Simulation summary

LiZnInF6 (P321) by strained cells' stresses (r²SCAN) -> longitudinal modulus M passed to AMSET 109 GPa
trigonal Cr1 In1 O6 Te1 (P-31c, #163) by r2SCAN -> heat of formation -1.7 eV atom⁻¹
Sc3CuAl3Si2 (P-62m) by r2SCAN -> D_calc 3.70 g cm⁻³, decomposition energy ΔE_d (compound minus competing phases) -25 meV per atom, E_coh per atom 4.67 eV atom⁻¹, total DOS at the Fermi energy 0.44 per eV per atom
rhombohedral Ag3 B1 O3 (R-3c, #167), gap: HSE06, wavelength: 589, thickness: 500 by r²SCAN with independent particles and HSE06's gap, at 589 nm -> refractive index at 589 nm (for photon energies below the direct gap) 2.23, Δn at 589 nm (for hν < direct E_g) 0.132
rhombohedral As1 F6 Ga1 (R-3, #148) by r²SCAN+rVV10 -> volume 13 A^3/atom
tetragonal Be1 Sb2 Si1 (I-42d, #122) by AMSET without the carriers' screening of phonons (r²SCAN's bands fitted to HSE06's, with spin-orbit coupling) -> AMSET-calculated hole mobility μ_h at 600 K 756 cm²/(V s), p-type PF_max (AMSET, 600 K) 56.7 μW/(cm K²), Seebeck coefficient calculated with AMSET at 600 K and a hole concentration of 10¹⁹ cm⁻³ 322 uV/K, dimensionless figure of merit at 600 K, optimized over hole concentration, for an assumed phonon thermal conductivity 1.74, second-best-axis μ_p at 600 K computed with AMSET 748 cm²/(V s), hole POP scattering rate at 600 K (undoped crystal) 4.9 per ps
ZrVSi (P4/nmm) by r²SCAN+D4 -> majority-minus-minority spin polarisation of the current 0.00 %, root-mean-square band velocity at E_F 4.52 10⁵ m/s, plasma energy along the a direction 4.09 eV, plasma energy along the b direction 4.09 eV, plasma frequency ω_p along c 2.70 eV, minimum plasma frequency over all directions 2.70 eV
orthorhombic Sb1 Te1 Y1 (Pnma, #62) by r²SCAN+rVV10 -> theoretical E_g 0.3 eV
Ag2CdSnS4 (Pmn21) by strained cells' stresses (r²SCAN) -> longitudinal modulus M passed to AMSET 75 GPa
tetragonal Al2 Hg1 Te4 (I-4, #82) by r2SCAN -> net magnetic moment μ 0.0 Bohr magnetons per atom
cubic As1 Bi3 Ga4 (P-43m, #215) by r²SCAN+rVV10, with independent particles -> 193 nm k value of the film 2.23, refractive index n of the film at 193 nm 0.85
(111) tetragonal In2 Sb1 Te1 surface (P4/mmm, #123) by r²SCAN+rVV10 -> γ_surf 0.5 J m-2